Computed values

| compound | space group | theory | result |
|---|---|---|---|
| Fe₂RhPt₂Al | P2/m | r2SCAN | modulus of rigidity 83 GPa; Young's modulus 221 GPa |
| Li₃Ba₃CuZnGe₂SiS₁₂ | P1 | HSE06 | computed energy band gap 3.5 eV |